DFT results

MgZr2O5 in Cmcm, positive charge carriers (holes)
functional: r²SCAN+SOC
thermopower at 600 K for a doping level of 1e+18 cm⁻³: 777 μV/K
thermopower at 600 K for a doping level of 1e+19 cm⁻³: 578 μV/K
thermopower at 600 K for a doping level of 1e+20 cm⁻³: 381 μV/K
thermopower at 600 K for a doping level of 1e+21 cm⁻³: 195 μV/K